formula	system	theory	Hirshfeld charge of the lanthanum atom [e]	min. signed Hirshfeld charge on one Cl atom [e]	highest net charge on an individual chlorine atom from Hirshfeld population analysis [e]	Hirshfeld charge of the trimethylsilanolate ligand [e]	Hirshfeld atomic spin population of lanthanum	integrated spin density on each Cl atom (Hirshfeld partitioning)
gaseous LaCl2(OSiMe3)⁺	doublet, cation of: dichloro(trimethylsiloxo)lanthanum	ωB97X-D3(BJ)	1.08	-0.28	-0.27	0.47	0.00	0.00